First-principles data

r²SCAN+U run on MgCo₂O₄ (space group P4₁22, no. 91) finished: highest magnetic moment on any atom = 2.83 μ_B, magnetization = 0.00 T, energy of the lowest non-ferromagnetic order relative to the ferromagnetic state = -34 meV per magnetic atom
DFT (r2SCAN) run on Ca₃ZnO (space group Pm3̄m, no. 221), (211) facet finished: surface formation energy = 0.8 J m⁻²
DFT (r2SCAN) run on L10 MnAl, (110) facet finished: work function Φ = 4.6 eV
DFT (r2SCAN) run on YAl3N4 (space group Pmc21) finished: shear modulus of elasticity = 86 GPa, elastic modulus = 223 GPa
r²SCAN+rVV10 run on NiTe₃ (space group P2/m, no. 10), (101) facet, spin polarisation off finished: surface formation energy = 0.4 J m⁻²
r²SCAN, against HSE06's band edges run on antifluorite Rb₂O, N-for-O substitution finished: donor ionisation energy (EC − ED) = 1.77 eV, EA − EV = 2.55 eV, distance of the deepest charge transition level from the closer band edge = 0.91 eV
DFT (r2SCAN) run on CuZn₃₆Se₃₆ (space group P3m1, no. 156) (remark: the magnetic order is undecided) finished: highest magnetic moment on any atom = 0.09 μ_B, magnetization = 0.00 T, magnitude of the spin polarization at the Fermi level = 48 %
DFT (r2SCAN) run on LaTiN₂ (space group P4/nmm, no. 129), (101) facet finished: surface formation energy = 1.3 J m⁻²
r²SCANh run on Nb₃Ir₂PtAl₂Sb (space group I4̄m2, no. 119) finished: mean atomic volume = 19 Å³ per atom
r²SCAN+U run on MgNi₂O₄ (space group Imma, no. 74) finished: shear modulus of elasticity = 93 GPa, elastic modulus = 232 GPa
DFT (r2SCAN) run on ZrTc (space group Pm3̄m, no. 221) finished: net magnetic moment μ = 0.0 μ_B/atom
DFT (PBEsol) run on CaHf₄CN₄ (space group R3̄m, no. 166) finished: bulk modulus B0 = 228 GPa
DFT (r2SCAN) run on TaCr₂C₂As (space group P6₃/mmc, no. 194), (0001) facet finished: surface formation energy = 1.3 J m⁻²
DFT (r2SCAN) run on HfNbO₄ (space group P1̄, no. 2) (remark: the magnetic order is undecided) finished: highest magnetic moment on any atom = 0.47 μ_B, magnetization = 0.17 T, magnitude of the spin polarization at the Fermi level = 100 %, energy of the lowest non-ferromagnetic order relative to the ferromagnetic state = 0.0 meV per magnetic atom
r²SCAN+rVV10 run on Mg₂SI₂ (space group P3̄m1, no. 164) finished: sliding energy barrier = 1.01 meV/Å^2, interlayer sliding barrier (at the harder gap if there are two) = 1.01 meV/Å^2
DFT (r2SCAN) run on Sc₂Fe₃Al (space group P6₃/mmc, no. 194), (101̄1) facet finished: work function Φ = 3.3 eV